{"compound": "hydroxylated (0001) surface of α-Al2O3 with a bridging OH density of 15.3 nm⁻²", "system": "O atom (in Cl2HHfO; bonded to H and Hf; accepting an H bond from O) of the adsorbed product of the step O-HfCl3* + H2O → O-HfCl2(OH)* + HCl (earlier: HfCl4 binds at O-H and loses Cl as HCl), adsorbed at an areal density of 0.73/nm²", "method": "PBEsol ΔSCF on r²SCAN+rVV10 geometries", "remark": "its lab check passed, but had no case like this; the product may have lower forms", "core-level O 1s binding energy (from the vacuum level of the adsorbate-free surface, calibrated to one measured line) [eV]": 535.83, "core-level O 1s binding-energy shift (relative to the substrate's own line) [eV]": 1.49}
{"compound": "dehydrated amorphous SiO2 surface exposing strained silicon atoms and bearing 1.4 free OH groups per square nanometer", "system": "surface O atom (bonded to H and Si, and to Zr of the adsorbate; 0.3 Å below the adsorbate-free surface's top heavy atom) beside intact adsorbed ZrCl4, adsorbed at an areal density of 0.69/nm²", "method": "r²SCAN ΔSCF on r²SCAN+rVV10 geometries", "remark": "its lab check passed, but had no case like this; one small patch, and a learned potential made the glass; the surface is metastable, as it has a lower form; at best metastable, as a reacted form is lower", "core-level O 1s binding energy (from the vacuum level of the adsorbate-free surface, calibrated to one measured line) [eV]": 539.46, "core-level O 1s binding-energy shift (relative to the substrate's own line) [eV]": 1.30, "initial-state part of the O 1s shift (relative to the substrate's own line) [eV]": 1.12, "final-state (screening) part of the O 1s shift (relative to the substrate's own line) [eV]": 0.18}
{"compound": "hydroxylated anatase TiO2(001), with 4.7 terminal OH per nm²", "system": "surface O atom (bonded to H and Ti, and to Ti of the adsorbate; donating an H bond to O; 0.1 Å below the adsorbate-free surface's top heavy atom) beside the adsorbed product of the step O-H* + Ti(OiPr)4 → O-Ti(OiPr)3* + iPrOH, coverage 0.78 per nm²", "method": "r²SCAN ΔSCF on r²SCAN+rVV10 geometries", "remark": "its lab check passed, but had no case like this; the real surface's full reconstruction is left out; the product may have lower forms", "core-level O 1s binding energy (from the vacuum level of the adsorbate-free surface, calibrated to one measured line) [eV]": 536.81, "core-level O 1s binding-energy shift (relative to the substrate's own line) [eV]": 1.16, "initial-state part of the O 1s shift (relative to the substrate's own line) [eV]": 0.08, "final-state (screening) part of the O 1s shift (relative to the substrate's own line) [eV]": 1.08}
{"compound": "hydroxylated monoclinic HfO2(001) surface (7.6 bridging OH/nm²)", "system": "surface O atom (bonded to 2 Hf, and to Hf of the adsorbate; 0.7 Å below the adsorbate-free surface's top heavy atom) beside the adsorbed product of the step O-Hf(NEtMe)3* + H2O → O-Hf(NEtMe)2(OH)* + HNEtMe (earlier: Hf(NEtMe)4 binds at O-H and loses NEtMe as HNEtMe), adsorbed at an areal density of 0.95/nm²", "method": "r²SCAN ΔSCF on r²SCAN+rVV10 geometries", "remark": "its lab check passed, but had no case like this; the product may have lower forms", "core-level O 1s binding energy (from the vacuum level of the adsorbate-free surface, calibrated to one measured line) [eV]": 534.79, "core-level O 1s binding-energy shift (relative to the substrate's own line) [eV]": -0.51, "initial-state part of the O 1s shift (relative to the substrate's own line) [eV]": -0.55, "final-state (screening) part of the O 1s shift (relative to the substrate's own line) [eV]": 0.04}
{"compound": "amorphous InGaZnO4 with 6.9 OH per nm²", "system": "surface O atom (bonded to 2 H and Zn; donating an H bond to Cl, donating 2 H bonds to O; 0.2 Å below the adsorbate-free surface's top heavy atom) beside reacted ClF3 (split into ClF2O (with O from the slab, on In) and F (on In)), coverage 0.86 per nm²", "method": "r²SCAN ΔSCF on r²SCAN+rVV10 geometries", "remark": "its lab check passed, but had no case like this; one small patch, and a learned potential made the glass; the surface is metastable, as it has a lower form; other products may be lower", "core-level O 1s binding energy (from the vacuum level of the adsorbate-free surface, calibrated to one measured line) [eV]": 538.07, "core-level O 1s binding-energy shift (relative to the substrate's own line) [eV]": 3.52, "initial-state part of the O 1s shift (relative to the substrate's own line) [eV]": 1.92, "final-state (screening) part of the O 1s shift (relative to the substrate's own line) [eV]": 1.60}
{"compound": "clean Al(111) surface", "system": "O atom (in ClMoO2; bonded to Mo, and to Al of the surface; one of 2 alike) of the adsorbed product of the step MoO2Cl2 → MoO2Cl* + Cl*, adsorbed at an areal density of 0.91/nm²", "method": "PBEsol ΔSCF on r²SCAN+rVV10 geometries", "remark": "its lab check passed, but had no case like this; not fully relaxed in its magnetic state; the product may have lower forms", "core-level O 1s binding energy (from the Fermi level, calibrated to one measured line) [eV]": 529.98}
{"compound": "0.25 ML O(hcp)/Ru(0001)-(2×2)", "system": "O atom (in ClMoO2; bonded to Mo, and to Ru of the surface) of the adsorbed product of the step MoO2Cl2 → MoO2Cl* + Cl*, adsorbed at an areal density of 0.99/nm²", "method": "PBEsol ΔSCF on r²SCAN+rVV10 geometries", "remark": "its lab check passed, but had no case like this; the product may have lower forms", "core-level O 1s binding energy (from the Fermi level, calibrated to one measured line) [eV]": 530.34}